## MnFe4Co2 (space group Fmm2, orthorhombic)
MACE-MPA-0 (machine-learned potential) results
G_Hill: 82.92 GPa
modulus of elasticity (Hill average): 214.8 GPa
Poisson's ratio (Voigt–Reuss–Hill average): 0.295